At the PBEsol level, hcp aluminum (-2.4% biaxial strain in the (0001) plane) (remark: doubtful) shows an energy relative to the unstrained cell of 11.05 meV/atom.